formula & case & theory & remark & result \\
\hline
16-formula-unit anatase TiO2 cell containing 1 Ta_Ti and 1 N_O & lowest arrangement found, stress-free, space group Pm, the ideal anatase cell's axes a ≤ b & PBEsol on r2SCAN+rVV10 geometries & not checked against measurements & mean Z*_aa(O) -3.33 e; average Born dynamical charge of O along b -3.21 e; mean Born effective charge Z*_cc of O -2.86 e; mean Z*_aa(N) -1.14 e; average Born dynamical charge of N along b -6.75 e; mean Born effective charge Z*_cc of N -3.45 e \\
anatase TiO2 with 3 Si for Ti in 8 formula units & one quasi-random cell, stress-free, space group P2, the ideal anatase cell's axes a ≤ b & PBEsol on r2SCAN+rVV10 geometries & not checked against measurements & mean Z*_aa(O) -2.64 e; average Born dynamical charge of O along b -2.64 e; mean Born effective charge Z*_cc of O -2.48 e \\
rutile TiO2 with 4 Y for Ti and 2 O vacancies in 8 formula units & lowest arrangement found, stress-free, space group P1, the ideal rutile cell's axes a ≤ b & DFT-PBEsol & not checked against measurements; the rutile cell is probably only metastable & mean Z*_aa(O) -2.29 e; average Born dynamical charge of O along b -2.38 e; mean Born effective charge Z*_cc of O -2.48 e \\
RP-structured Ba2ZrO4 & stress-free, space group I4/mmm, the ideal Ruddlesden-Popper cell's axes a ≤ b & PBEsol on r2SCAN+rVV10 geometries & not checked against measurements; functionals give different space groups & mean Z*_aa(O) -2.75 e; average Born dynamical charge of O along b -2.75 e; mean Born effective charge Z*_cc of O -2.80 e \\
rutile TiO2–SiO2 with (101) superlattice ordering & 2 and 2 cation planes in turn, stress-free, space group P21/c, the ideal rutile cell's axes & PBEsol on r2SCAN+rVV10 geometries & not checked against measurements & mean Z*_aa(O) -2.36 e; average Born dynamical charge of O along b -2.48 e; mean Born effective charge Z*_cc of O -2.68 e \\
CaTiO3 with the perovskite structure & (001) film at +1% biaxial strain, space group P1, pseudocubic axes a ≤ b & PBEsol on r2SCAN+rVV10 geometries & not checked against measurements & mean Z*_aa(O) -3.04 e; average Born dynamical charge of O along b -3.06 e; mean Born effective charge Z*_cc of O -3.14 e \\
coherent, periodic (001) multilayer of perovskite-phase SrTiO3 and BaZrO3 & 1 and 1 cation planes in turn, stress-free, space group Pc, pseudocubic axes a ≤ b & PBEsol on r2SCAN+rVV10 geometries & not checked against measurements & mean Z*_aa(O) -2.83 e; average Born dynamical charge of O along b -2.83 e; mean Born effective charge Z*_cc of O -3.01 e \\
anatase cell of 8 TiO2 units in which aluminum replaces 2 of the titanium atoms and 1 oxygen atom is missing & lowest arrangement found, (101) film at -2% biaxial strain, space group P-1, the ideal anatase cell's axes & PBEsol on r2SCAN+rVV10 geometries & not checked against measurements; the anatase cell is partly reconstructed; functionals give different space groups; for one orientation of the dopants & mean Z*_aa(O) -2.50 e; average Born dynamical charge of O along b -2.46 e; mean Born effective charge Z*_cc of O -2.49 e \\